Calculated properties

Task: estimate the HSE result for Li2SnGeSe2S2 (Cm, #8) (remark: doubtful: the cell and its end members may not have kept one structure).
Answer: mixing energy relative to Li2SnGeS4 and Li2SnGeSe4 in the Cm structure 0.320 meV atom⁻¹